DFT results

* orthorhombic ZnCl2(010)/cubic Si(100) interface: r²SCAN+rVV10 with HSE06 band edges valence band lineup (ZnCl2 measured from Si) -3.46 eV, conduction band lineup (ZnCl2 measured from Si) 0.992 eV